First-principles data

A Zn atom (bonded to 4 O; 3.49 Å from the defect) at an O vacancy holding two H (charge +2; as one H on metal and a hydroxyl; the missing O was bonded to 1 In, 1 Ga and 2 Zn; nearest metals Zn at 1.8 Å, Zn at 2.0 Å, Ga at 2.2 Å, In at 2.9 Å and Zn at 3.3 Å) in amorphous In-Ga-Zn oxide (In:Ga:Zn = 2:1:2) was studied in r2SCAN (remark: such values missed their lab check; a learned potential made the glass; the sign means little, as η is near 1), where its zinc-67 quadrupolar coupling C_Q equals -27.4 MHz and its electric field gradient asymmetry parameter equals 0.97. A Ga atom (neighbours O at 1.83, 1.85, 1.88 and 2.03 Å; nearest metal Ga at 3.01 Å; 2.77 Å from the defect) at an O vacancy (charge +2; the missing O was bonded to 3 Ga and 1 Zn; nearest metals Ga at 2.1 Å, Ga at 2.3 Å, Ga at 2.8 Å, Zn at 2.9 Å and Ga at 3.1 Å) in amorphous GaZnO_x (Ga/Zn = 5/1) was studied in r2SCAN (remark: such values missed their lab check; a learned potential made the glass; includes a lasting rearrangement of the glass), where its ⁷¹Ga C_Q equals 30.2 MHz and its electric field gradient asymmetry parameter equals 0.24. Within binary-encounter-Bethe (BEB) theory on Hartree-Fock orbitals with an ωB97M-V threshold, gaseous SiHFBrI (name: bromofluoroiodosilane) (remark: not checked against measurements) is found to have a peak total electron-impact ionisation cross-section of 12.3 Å² and an incident electron energy at maximum ionization cross section of 65 eV. the gas-phase dissociation BCl(NMe3) → BCl + NMe3 was studied in ωB97M-V//ωB97X-D3(BJ) (remark: not checked against measurements), where its bond dissociation energy at 0 K equals 0.51 eV. Within PBEsol on HSE06 geometries, C on N's site in beta-Si3N4 in P63/m (charge 0, spin 1/2, on the N site with 3 Si at a mean 1.73 Å, about C3h symmetry, nucleus: Si with 4 N at 1.73 to 1.74 Å, 3.38 Å from the atom with the most spin, mean of 6 alike) (remark: the isotropic part lacks core polarization) is found to have an isotropic part of the ²⁹Si hyperfine tensor of 1.85 MHz and an A_dip(²⁹Si) (A∥ = A_iso + 2A_dip) of -0.53 MHz. Within optB88-vdW//rev-vdW-DF2, the reaction Al(CH3)3Cl* + Cu* → Al(CH3)2Cl* + Cu(CH3)* on Cu(111) (remark: this method puts whole depositions too far uphill) is found to have a surface reaction energy ΔE, each adsorbate in its own cell of -0.46 eV. polar orthorhombic (Pca21) Hf0.5Zr0.5O2 with Sb on 12.5% of the cation sites and compensating vacancies on 3.12% of the O sites (stress-free, one quasi-random Hf14Zr14Sb4O62 cell, lowest unconstrained path found for polarization reversal in 32 formula units) was studied in HSE06 on r2SCAN+rVV10 geometries, where its calculated band-gap energy (at the transition state) equals 3.55 eV. Within ωB97M-V//r2SCAN+rVV10, the reaction O-H* + Ti(OiPr)4 → O-Ti(OiPr)3* + iPrOH (first ligand exchange) on Ge(100)-(2×1) with OH-Ge-Ge-H dimers, all oriented the same way along the row (1.28 nm² cell) (remark: r2SCAN+rVV10 missed its lab check on barriers; crowded by its periodic images) is found to have a surface reaction barrier from the adsorbed reactant, E_act of 0.42 eV, a saddle-point energy relative to the separated reactants of -0.93 eV and a reverse activation energy from the adsorbed products of 0.52 eV. Within r2SCAN+rVV10, Zr(NEtMe)4 adsorbed on bare monoclinic ZrO2(-111) (coverage 0.75 per nm², intact) is found to have a shortest C-Zr bond length between adsorbate and surface of 2.91 Å, a shortest Zr-O bond length between adsorbate and surface of 2.16 Å, a shortest N-Zr bond length between adsorbate and surface of 2.33 Å, a shortest H-Zr bond length between adsorbate and surface of 2.29 Å, a largest Δd(Zr-N) on adsorption of 0.271 Å and a largest Δd(C-N) on adsorption of 0.025 Å. Within r2SCAN-D4/SMD//B3LYP-D4, the cleavage of the Si–C bond in Si(OH)3-CH2SiH3 (model cluster for SiC or SiCO) by aqueous HF2⁻ (4 further explicit waters, etchant at 1 mol/L, associative path) (remark: this method missed its lab check) is found to have a relative Gibbs energy of the pre-reactive complex (25 °C, separated reactants as zero) of -2.7 kJ mol⁻¹, a Gibbs free energy of the first transition state (Si-F bond formation) relative to the separated reactants at 25 °C of 59.4 kJ mol⁻¹, a ΔG_IM relative to the sum of the isolated reactants (adduct intermediate, T = 25 °C) of 33.5 kJ mol⁻¹, a ΔG(25 °C) for separated reactants → TS2 (3 H transfers accompanying Si–C cleavage) of 128.6 kJ mol⁻¹ and a G(product complex) − G(separated reactants) at 25 °C of -87.2 kJ mol⁻¹. Within optB88-vdW//r2SCAN+rVV10, the reaction SiH3Me → SiH2Me* + H* (SiH3Me = methylsilane) on amorphous HfO2 with 6.7 OH per nm² (1.19 nm² cell) (remark: r2SCAN+rVV10 missed its lab check on barriers; one patch of a glass that a learned potential made) is found to have an E_TS − E_IS, with the adsorbed state as initial state (IS) of 0.98 eV and an E_TS − E(separated reactants) of 0.34 eV. a pair of neutral N and Ar atoms in vacuum (lowest electronic state found, head-on collision, by centre-of-mass energy) was studied in scalar-relativistic MP2 (remark: not checked against measurements), where its closest-approach distance at 1000 eV equals 0.3289 Å and its closest-approach distance at 3000 eV equals 0.1979 Å.